Simulation summary

Formula	Symmetry	Functional	Result
CrGaNi6	P4/mmm	DFT (r2SCAN)	D(EF) 0.91 per eV per atom
Au2NSr6	P2_1/c	DFT (r2SCAN)	principal EFG component Vzz at the N site 0.83 ×10²¹ V/m²; EFG asymmetry parameter η at the N site 0.93; N quadrupolar coupling constant CQ (absolute value) 0.410 MHz; N NQR frequency ν_NQR (highest line) 0.402 MHz